First-principles data

According to r2SCAN with semicore states, an O atom (bonded to 1 In and 2 Zn at 1.88 to 2.14 Å) in low-density amorphous InGaZnO$_4$ (4.75 g/cm³) (defect-free, quenched sample 1) (remark: such values missed their lab check; a learned potential made the glass; the sign means little, as η is near 1) has a C_Q (e²qQ/h) of ¹⁷O of -3.28 MHz.